First-principles data

formula, case, method, remark, result
"Si(OH)F2-OSiH3 + NH4⁺/F⁻ (aqueous Si–O cleavage, SiO2 cluster model)", "microsolvated by 3 additional H2O, c(preassociated etchant) = 1 mol/L, associative path", PBE0-D3(BJ)/SMD//B3LYP-D4, this method missed its lab check, "Gibbs free energy change for forming the third intermediate (adduct) from the isolated reactants at 25 °C 37.9 kJ/mol; G_rel of the product complex (25 °C, reference: infinitely separated reactants) -5.1 kJ/mol"
CF2CCHCCF adsorbed on Al-terminated θ-CuAl2(001), -, RPBE//rev-vdW-DF2, the same calculation in rev-vdW-DF2 missed its lab check, "adsorption energy E_ads (negative = bound) -3.32 eV; formation energy relative to HF(g), CH4(g) and H2(g) 9.92 eV"